DFT results

* tetragonal AgPS3 (P4_2/mnm), substitutional silicon impurity at the phosphorus site: the study of a defect (r2SCAN+rVV10, against HSE06's band edges) energy of formation of the defect with the Fermi energy at the gap centre, in the growth limit that favours it 0.21 eV
* tetragonal RbKLi2O2 (P4/nmm): r2SCAN+rVV10 V/N 13.8 Å3/atom
* antifluorite magnesium silicide: HSE06 computed minimum vertical gap between the valence and conduction bands 2.54 eV; vs measured: smallest direct gap = 2.1 eV (fluorite, Γ15 to Γ1 transition, from optical spectra)
* orthorhombic Rb2O2 (rubidium peroxide) (Immm): an optimally tuned hybrid with spin-orbit coupling computed energy band gap 5.34 eV
* LaCuTeSe (P3m1): r2SCAN+rVV10 mass per unit volume 6.08 g cm⁻³, E_compound − E_competing phases 103 meV per atom, E_coh per atom 4.69 eV per atom
* tetragonal Hg2CdZnTe4 (I-42m): r2SCAN+rVV10 mass per unit volume 6.88 g cm⁻³, E_compound − E_competing phases 6 meV per atom, E_coh per atom 2.15 eV per atom
* rhombohedral Ca7Mg2Sb2Te6 (R-3m), (11-20)-oriented surface: r2SCAN+rVV10 surface energy 0.56 J/m2
* MgGeAs2 (I-42d): HSE06 computed minimum vertical gap between the valence and conduction bands 1.51 eV, mass per unit volume 4.15 g cm⁻³, E_compound − E_competing phases 8 meV per atom